DFT results

Crystal & Space group & Functional & Result \\
\hline
yttrium molybdate (Y2Mo3O12) & Pba2, orthorhombic & DFT (r2SCAN) & electron effective mass along [001] 1.9 m₀; m_e* along a 3.2 m₀; electron m* (∥ b) 3.4 m₀ \\
Pd3RhTe6 & R3, rhombohedral & DFT (r2SCAN) & plasma frequency 3.50 eV; root-mean-square Fermi velocity 4.55 ×10⁵ m/s; ρλ 19.6 ×10⁻¹⁶ Ω m²; plasma frequency along the direction where it is lowest 3.43 eV; plasma frequency along the direction where it is highest 3.64 eV; ρλ product along the best axis 18.4 ×10⁻¹⁶ Ω m² \\
PdPt3Cu2 & Fddd, orthorhombic & DFT (r2SCAN) & N(E_F) including spin-orbit coupling 0.94 per eV per atom \\
SrZn2N2 & C2/m, monoclinic & DFT (r2SCAN) & electron effective mass m* 0.15 m₀ \\